When SrPt2Zn3 in P6/mmm is calculated with SevenNet-l3i5 (machine-learned potential), the atomic volume is 19.1 Å3/atom. When Cd2SeTe in R3m, rhombohedral is calculated with PET-MAD-S 1.6 (machine-learned potential), the atomic volume is 32.0 Å3/atom. When YScIn2N4 in I4/mmm, tetragonal is calculated with PET-OMat-S+D3(BJ) (machine-learned potential), the atomic volume is 12.9 Å3/atom. When 3R delafossite YCuO2 (+2% uniaxial deformation along [11-20]) is calculated with DFT (r2SCAN), the atomic volume is 15.5 Å3/atom. We ran TM on Mg2Cd2STe3 in Cm (at 0.5 GPa) and found that its atomic volume is 30.5 Å3/atom. When SrMg3La2 in P4/mmm, tetragonal is calculated with DFT (PBEsol), the atomic volume is 31.5 Å3/atom. When TaNbBi2 in Pmm2 is calculated with DFT (r2SCAN), the atomic volume is 22.9 Å3/atom. When Li2TlI3 in P-4m2, tetragonal (at 1 gigapascals) is calculated with DFT (PBEsol), the atomic volume is 31.3 Å3/atom. When InGaAl3N5 in R3m, rhombohedral (ε_biax = +1.5% in the (0001) plane) is calculated with DFT (PBEsol), the atomic volume is 11.9 Å3/atom. We ran DFT (r2SCAN) on KNaS in P63/mmc and found that its atomic volume is 25.4 Å3/atom. When LaPtSi in I4_1md, tetragonal (ε_biax = -0.5% in the (001) plane) is calculated with hybrid DFT (HSE06), the atomic volume is 22.0 Å3/atom. We ran DFT (r2SCAN) on cubic perovskite SrFeO3 in Pm-3m (+1.5% biaxial strain in the (110) plane) and found that its atomic volume is 11.5 Å3/atom. We ran DFT (LDA) on TiMo2CN2 in I4mm, tetragonal and found that its atomic volume is 9.8 Å3/atom. We ran HSE06+D3(BJ) on Sr2K3TlO4 in Cm, monoclinic and found that its atomic volume is 19.9 Å3/atom. We ran GFN1-xTB (tight binding) on In2AlP2As in I-4m2, tetragonal (at 3 gigapascals) and found that its atomic volume is 23.8 Å3/atom. We ran SevenNet-l3i5 (machine-learned potential) on Co2CdGe2 in P-3m1, trigonal and found that its atomic volume is 15.3 Å3/atom.